DFT results

At the r2SCAN+rVV10 level, HF/a-HfO2 (coverage 15.1 nm⁻², clean starting surface) (lateral cell area of 1.20 nm²) (remark: a rebuilt layer, which a real surface needn't reach; from a provisional projection; one patch of a glass that a learned potential made) shows a mean H-O ICOHP (added H bonded to 1 O) of -8.97 eV and a mean H-O bond order ICOBI (added H bonded to 1 O) of 0.70.

According to ωB97X-D3(BJ), the conversion of MoO2Cl2 and SiH3N(CH3)2 into MoO2(N(CH3)2)Cl and SiH3Cl by ligand exchange in the vapor phase has an activation entropy at 298 K and 1 bar (from separated reactants, singlet path) of -199.5 J/(mol K) and a zero-point contribution to the activation enthalpy (from separated reactants, singlet path) of 6.8 kJ/mol.

According to LAK, the N site occupied by O in a stack of amorphous ZrO2 between two TiN(001) contacts with an extra 5.2 O per nm² (at interface 1, in the electrode monolayer next to the oxide, with 5 Ti–defect bonds, 8.6×10¹³ cm⁻²) (remark: one site in one model) has a Bader charge of the O atom of -1.37 e.

According to DFT-r2SCAN, monoclinic (P21/c) Hf0.5Zr0.5O2 with Gd on 18.8% of the cation sites and compensating vacancies on 4.69% of the O sites (stress-free, one quasi-random Hf13Zr13Gd6O61 cell) has a mean static permittivity (at fixed strain) of 18.4, a lowest principal static permittivity (at fixed strain) of 16.2, a middle principal static permittivity (at fixed strain) of 19.0 and a highest principal static permittivity (at fixed strain) of 20.0.

At the optB88-vdW//r2SCAN+rVV10 level, the reaction Ru(chd)(CO)3 → RuC8H7O2* + H* + CO* (in which further bonds part too; Ru(chd)(CO)3 = tricarbonyl(1,3-cyclohexadiene)ruthenium) on clean Cu(111) surface (lateral cell area: 0.88 nm²) (remark: not checked against measurements; other bonds change too) shows a reaction energy (from the separated reactants to the adsorbed products) of -0.66 eV.

According to transition-state theory on PBEsol with r2SCAN+rVV10's prefactor, a single Mo adatom at a close-packed Mo(110) step with Ge occupying half of the edge sites in alternation (remark: the same calculation in r2SCAN+rVV10 missed its lab check on barriers; the adatom is metastable, as it's lower once it enters or rearranges the surface; the added element's arrangement is assumed) has a rate per path of hopping on the terrace (25 °C) of 110 s⁻¹, a rate per path of hopping on the terrace (100 °C) of 13000 s⁻¹, a rate per path of hopping on the terrace (250 °C) of 2.9e+06 s⁻¹ and a rate per path of hopping on the terrace (400 °C) of 5.8e+07 s⁻¹.

According to DFT-HSE06, wurtzite AlN co-doped with Mg (8.33% of cation sites) and Sn (8.33% of cation sites) (unstressed single-domain crystal, disorder represented by a single Al40Mg4Sn4N48 quasirandom cell) (remark: not checked against measurements) has an elastic constant C11 of 368 GPa, an elastic constant C12 of 133 GPa, an elastic constant C13 of 107 GPa, an elastic constant C33 of 336 GPa and an elastic constant C44 of 109 GPa.

According to r2SCAN+rVV10, a substrate-free ZrO2 film 4 cation layers thick, cut parallel to the (001) plane of the monoclinic P21/c crystal (H2O coverage of 2 per 27 Å² on each side) (remark: not checked against measurements) has a mean cation Bader charge in cation layer 1 (counted from the surface, mean of both faces) of 2.67 e and a mean cation Bader charge in cation layer 2 (counted from the surface, mean of both faces) of 2.67 e.